First-principles data

LiN3 (C2/m) by MS2 → formation energy 0.0 eV/atom [measured: formation enthalpy = 2.6 kcal/mol (298 K)]
beta-LiAl (Fd-3m) by LDA → formation energy -0.2 eV/atom [measured: formation enthalpy = -48.1 kJ/mol (298 K)]